Computed values

Crystal & System & Theory & Energy release (−ΔE) on reactive uptake of H2O [eV per molecule] & H2O mass uptake (step 1) [%] \\
\hline
cubic spinel ZnIn2O4 & species: H2O & hybrid DFT (HSE06) & 0.72 & 15.1 \\